Computed values

[r²SCAN+rVV10] B2AsP (I-42d): κL along the highest-κ direction at 300 K (r2SCAN, BTE) = 269.00 W/m-K